DFT results

## AlCaLu2O (space group P4/mmm), at the lattice parameters of CaY2AlO
PBEsol results
intrinsic resistivity at 300 K: 36.1 μΩ-cm